First-principles data

Within HSE06+D3, rhombohedral Bi2S3 (space group R-3m) is found to have a calculated direct band gap of 1.447 eV. In the lab, Bi2S3 (Pnma) shows a smallest direct gap of 1.7 eV (electrodeposited film).

triclinic In2Ga2TeS3Se2 (space group P1) was studied in DFT (r2SCAN), where its lowest zone-centre optic mode frequency (negative when imaginary) equals 44.33 cm-1.

Within hybrid DFT (HSE06), orthorhombic Al3CuRu2 (space group Cmmm) (at 5 GPa) is found to have a calculated energy band gap of 0.00 eV.

tetragonal Al2CaTe4 (space group P4/nbm) was studied in TASK, where its average electron effective mass equals 0.40 m_0.

tetragonal Al3Ni4Nb2Ge3 (space group I4/mmm) (at 20 GPa) was studied in r2SCAN+rVV10, where its volume per atom equals 12.1 Å³ per atom.

cubic Co2LiSi (space group Fm-3m) was studied in PBEsol+DMFT, where its largest long-lived d-shell local moment in the paramagnetic state equals 0.117 Bohr magnetons, its largest instantaneous d-electron local moment equals 1.333 Bohr magnetons and its ratio of the quasiparticle effective mass to the band mass equals 1.379.

CaLaAuNi (space group Amm2) was studied in DFT-PBEsol, where its DOS near E_F (about ±0.2 eV) equals 0.705 states/eV per atom and its Fermi-surface average of v_F equals 3.911 10⁵ m/s.

Within DFT (r2SCAN), tetragonal WO3 (space group P-421m) ((001) in-plane biaxial strain of -0.75%) (remark: without LO-TO splitting) is found to have a maximum zone-center phonon frequency (no LO-TO splitting) of 1071 cm-1.

Within DFT-PBEsol, trigonal MgHg2SSe2 (space group P3m1) is found to have an E_form of -0.56 eV atom⁻¹.

Within HSE12+SOC, Ba2ZnPb (space group Fm-3m) is found to have a calculated energy band gap of 0.00 eV.

Within DFT-PBEsol, LiInS2 (space group I4/mcm) is found to have a lowest zone-centre optic mode frequency (negative when imaginary) of -153.4 cm-1, an average ε_∞ of 6.794 and a direction-averaged n(0) of 2.607. As measured, LiInS2 (Pna21) has a refractive index of 2.1538 (single crystal, at 1600 nm, greatest principal value, as-grown).

Within DFT (r2SCAN), monoclinic AlCu2Mo (space group P2/m) (keeping the TiCu2Al lattice) (remark: doubtful) is found to have a Fermi-surface average of v_F of 3.524 10⁵ m/s.

tetragonal KSe8 (space group I4/mmm) was studied in DFT (LDA), where its E_form equals -0.04 eV atom⁻¹.

orthorhombic In2Rh4NbTa3 (space group Amm2) ((010) in-plane biaxial strain of -0.8%) was studied in r2SCAN+rVV10, where its DOS near E_F (about ±0.2 eV) equals 0.731 states/eV per atom.

Within HSE03, tetragonal PtLaAs (space group I41md) ((110) in-plane biaxial strain of +1.5%) is found to have a volume per atom of 23.0 Å³ per atom.

Within hybrid DFT (HSE06), In3AlAs4 (space group P3m1) is found to have an a-axis lattice constant of 4.234 Å, a lattice constant c of 13.93 Å, a volumetric mass density of 5.155 g/cc, an average nearest-neighbor distance of 2.570 Å, a minimum first-shell coordination distance d_min of As of 2.466 Å and a longest As–neighbour distance in the first coordination sphere of 2.656 Å.

InGeI2Br (space group Cm) was studied in hybrid DFT (HSE06), where its volume per atom equals 38.1 Å³ per atom.

CsNaPH (space group P3m1) was studied in WC, where its E_form equals -0.45 eV atom⁻¹.

Within TPSS, antiperovskite AlLa3C is found to have a DOS near E_F (about ±0.4 eV) of 0.799 states/eV per atom.

trigonal NbHf2Se2Te4 (space group P3m1) was studied in PBEsol+DMFT, where its calculated energy band gap equals 0.00 eV.

ErAuCu4 (space group F-43m) (+2.4% biaxial strain in the (001) plane, other dimensions held) was studied in DFT-PBEsol, where its average nearest-neighbor distance equals 2.629 Å, its minimum first-shell coordination distance d_min of Cu equals 2.485 Å and its longest Cu–neighbour distance in the first coordination sphere equals 2.537 Å.

trigonal GaInTe (space group P3m1) (under uniaxial strain of +1% in the [0001] direction) was studied in DFT (r2SCAN), where its a-axis lattice constant equals 4.210 Å, its lattice constant c equals 5.379 Å, its volumetric mass density equals 6.279 g/cc, its average nearest-neighbor distance equals 2.940 Å, its minimum first-shell coordination distance d_min of In equals 3.004 Å and its longest In–neighbour distance in the first coordination sphere equals 3.158 Å.

tetragonal Ti2CO (space group P4/mmm) was studied in DFT (r2SCAN), where its lowest zone-centre optic mode frequency (negative when imaginary) equals 246.9 cm-1.

Within hybrid DFT (HSE06), BaSrZr2O6 (space group I-42m) (remark: doubtful: it includes the strain energy of another functional's geometry) is found to have an excess enthalpy over a mechanical mixture of I4/mcm BaZrO3 and I4/mcm SrZrO3 of 7.591 meV per atom.